DFT results

MnBi2GeS6 (R3), point defect Sb_Bi (site 1 of 2), on 1 of 6 sublattice sites by PBEsol+DMFT (remark: not the ground state) -> maximum dynamically screened moment of a d shell in the paramagnetic state 4.666 μ_B, largest instantaneous d-shell magnetic moment 4.704 μ_B
NaFeP (P4/nmm) by PBEsol+DMFT -> maximum dynamically screened moment of a d shell in the paramagnetic state 0.225 μ_B, largest instantaneous d-shell magnetic moment 1.721 μ_B, effective mass enhancement 1.389
Ru2CoNi2Al5 (P4/mmm), Fe substituting for Ru, 1 in 8 by PBEsol+DMFT -> maximum dynamically screened moment of a d shell in the paramagnetic state 1.374 μ_B, largest instantaneous d-shell magnetic moment 2.007 μ_B
CsMnCl3 (Pm-3m), point defect Bi_Mn, on 1 of 8 sublattice sites by PBEsol+DMFT -> maximum dynamically screened moment of a d shell in the paramagnetic state 4.872 μ_B, largest instantaneous d-shell magnetic moment 4.885 μ_B